[r2SCAN] Ca2Ag15In2 (space group R-3m, no. 166): imaginary part of the interband dielectric function at 0.5 eV = 155, imaginary part of the interband dielectric function at 0.75 eV = 77, imaginary part of the interband dielectric function at 1 eV = 36, imaginary part of the interband dielectric function at 1.25 eV = 21, imaginary part of the interband dielectric function at 1.5 eV = 12, imaginary part of the interband dielectric function at 2 eV = 5.7
[r2SCAN] TaIr2Pd (space group P4/mmm, no. 123): intensity reflection coefficient at 450 nm = 62 %, intensity reflection coefficient at 550 nm = 60 %, intensity reflection coefficient at 633 nm = 56 %, intensity reflection coefficient at 650 nm = 55 %
[r2SCAN] Mg6RuTe2 (space group P-62m, no. 189): real part of the dielectric constant at a wavelength of 633 nm = 15, imaginary part of the dielectric function at 633 nm = 16
[r2SCAN] Y2Cu4Zn3Al (space group P-4m2, no. 115): imaginary part of the interband dielectric function at 0.5 eV = 111, imaginary part of the interband dielectric function at 0.75 eV = 50, imaginary part of the interband dielectric function at 1 eV = 33, imaginary part of the interband dielectric function at 1.25 eV = 17, imaginary part of the interband dielectric function at 1.5 eV = 11, imaginary part of the interband dielectric function at 2 eV = 6.9